Crystal & Space group & Case & Functional & Remark & Result \\
\hline
wurtzite gallium nitride & - & B substitutional on Ga, charge 0, C3v symmetry, local vibrational mode: the 3rd highest of 4, 2-fold degenerate, in a phonon gap & HSE06 at r2SCAN's lattice & its lab check passed, but had no case like this & ν$_{harm}$ 456 1/cm \\
gas-phase dissociative ionization e⁻ + HfCp(NMe2)2 → Hf(NMe2)2⁺ + Cp + 2 e⁻ & - & - & PBE0-D3(BJ)//ωB97X-D3(BJ) & not checked against measurements & thermochemical threshold at 0 K 9.85 eV \\
MgO & Fm-3m & interstitial N, charge -1, no free-carrier scattering & HSE06 (partly with r2SCAN force constants) + T-matrix and Boltzmann transport & the same calculation in r2SCAN missed its lab check on dopants that give free carriers; the defect's scattering is probably a little low & lattice thermal conductivity at 300 K for a defect concentration of 1 × 10¹⁷ cm⁻³ 54.8 W/(m·K); lattice thermal conductivity (LTC) with 1 × 10^18 defects/cm^3 at T = 300 K 54.6 W/(m·K); lattice thermal conductivity κ$_{l}$ (300 K, 1e19 defects/cm³) 52.4 W/(m·K); lattice contribution to the thermal conductivity at 300 K with 1 × 10²⁰ defects per cm³ 39.9 W/(m·K); κ$_{L}$ at 300 K with 1 × 10²¹ defects/cm³ 18.1 W/(m·K) \\
amorphous In-Ga-Zn-O (In:Ga:Zn = 3:1:2) & - & O atom (bonded to 2 In and 1 Ga at 1.85 to 2.11 Å), defect-free, quenched sample 3 & LAK on r2SCAN geometries & such values missed their lab check; a learned potential made the glass & ¹⁷O NMR quadrupolar coupling parameter C_Q 4.76 MHz \\
Co(0001) (clean surface) & - & surface Co atom (bonded to H and 9 Co, and to B of the adsorbate; level with the adsorbate-free surface's top heavy atom; one of 2 alike) beside reacted B2H6 (split into B2H5 (on Co) and H (on Co)), coverage 1.19 per nm² & RPBE ΔSCF on r2SCAN+rVV10 geometries & its lab check passed, but had no case like this; other products may be lower; about the mean of a spin-split line & Co 2p3/2 core-level shift with respect to the substrate line 0.00 eV \\
dissociation of SiOC(CH$_{3}$)(CHC(CH$_{3}$)(O))* into acac* and Si* on Ru(10$\bar{1}$1) & - & acac: acetylacetonate & RPBE//rev-vdW-DF2 & not checked against measurements & surface reaction energy ΔE, each adsorbate in its own cell -0.30 eV \\
gas-phase dissociation ZnCl(NEtMe) → Zn(NEtMe) + Cl & - & - & CCSD(T)//ωB97X-D3(BJ) & not checked against measurements & bond dissociation energy at 0 K 4.69 eV \\
a-InGaZnO$_{4}$ & - & In atom (bonded to 5 O; 3.82 Å from the defect) at an O vacancy holding one H (charge +1; as H on metal; the missing O was bonded to 1 In and 2 Zn; nearest metals Zn at 2.0 Å, In at 2.1 Å, Zn at 2.3 Å, Ga at 2.8 Å and Ga at 3.0 Å) & r2SCAN meta-GGA & such values missed their lab check, which had only other elements; a learned potential made the glass & C_Q (e²qQ/h) of ¹¹⁵In 218 MHz; EFG asymmetry parameter η 0.59 \\
(N$_{2}$)_i in amorphous In–Ga–Zn–O (In:Ga:Zn = 4:2:3) & - & at a site beside a void where it rests at charge 0 as an N2 molecule, with N bonded to no metal, and N bonded to no metal, Fermi level at the conduction band minimum, against N2 gas & HSE06 hybrid DFT & a learned potential made the glass; not checked against measurements; without dispersion; one site in one model & E$_{f}$ (q = 0) 2.37 eV \\
scandium trialuminide & Pm$\bar{3}$m, cubic & freestanding 3.03-nm-thick (110)-oriented thin film, 21 atomic layers, both faces Al-terminated, 300 K, current along [001] & PBEsol on rescaled r2SCAN geometries & not checked against measurements & ballistic conductance divided by width (G$_{b}$/W) 20.0 G₀/nm; Sharvin conductance per unit area 0.513 ×10¹⁵ S/m²; conductance per unit cross section relative to bulk in the ballistic limit 0.877; CRTA conductivity divided by the bulk value at identical τ 0.664 \\
gas-phase dissociative ionization e⁻ + NiMe → Ni + CH3⁺ + 2 e⁻ & - & - & r2SCAN-D4//ωB97X-D3(BJ) & not checked against measurements; the double hybrid and the other functionals disagree; an electronic state is unsure & thermochemical threshold at 0 K 12.56 eV \\
Mg/Ti co-substituted wurtzite GaN with cation-site fractions of 16.7% Mg and 16.7% Ti & - & (0001) film at -2% biaxial strain, one quasi-random Ga32Mg8Ti8N48 cell, single domain & GGA-PBEsol & not checked against measurements & piezoelectric tensor component e$_{33}$ 0.72 C/m²; piezoelectric tensor component e$_{31}$ -0.59 C/m²; piezoelectric tensor component e$_{15}$ -0.35 C/m²; thin-film piezoelectric stress constant e31,f (clamped) -0.85 C/m² \\